Simulation summary

r²SCAN run on YAu in Cmcm, No. 63 finished: energy of formation = -0.98 eV/atom
GGA-PBEsol run on tetragonal TlInTe₂, under biaxial strain of -2% in the (100) plane finished: energy relative to the unstrained cell = 4.664 meV/atom, mean in-plane stress, positive in tension = -1.196 GPa